| Formula | Space group | System | Functional | Remark | C_Q(³⁵Cl) [MHz] |
|---|---|---|---|---|---|
| monoclinic ZrO2 | P21/c | fluorine–chlorine complex (F_i–Cl_O), charge -1, spin 1/2, on the O site with 3 Zr at a mean 2.09 Å, about C1 symmetry, nucleus: Cl with 4 Zr at 2.48 to 2.85 Å, 5 O at 2.54 to 2.82 Å and 1 F at 2.55 Å, part of the defect, 2.48 Å from the atom with the most spin | PBEsol on HSE06 geometries | the sign means little, as η is near 1 | -12.2 |